1. Ga3AlP4 (space group P-43m), Ce substitutional on Ga, ordered alloy: DFT-r2SCAN net atomic charge of Ce from Bader analysis, defect charge state +1 1.70 e, net atomic charge of Ce from Bader analysis, defect charge state 0 1.64 e